Compound, Case, Method, Remark, Transition level above valence band of 4H-SiC (+2/+1) [eV], Transition level above valence band of 4H-SiC (+1/0) [eV], Transition level above valence band of 4H-SiC (0/-1) [eV], Transition level above valence band of 4H-SiC (-1/-2) [eV]
C vacancy near the SiO2/4H-SiC(1-100) interface, "in 4H-SiC, d = 3.7 Å from interface 1, site CN = 4 (Si)", HISS, one site in one model; the same calculation in HSE06 missed its lab check, 1.68, 2.04, 3.16, 3.20